{"compound": "BiTa3S6", "space_group": "P-62m", "method": "DFT (r2SCAN)", "atomic volume [Å3/atom]": 20.9}
{"compound": "CsKPdC2", "space_group": "P3m1", "method": "DFT (r2SCAN)", "atomic volume [Å3/atom]": 27.0}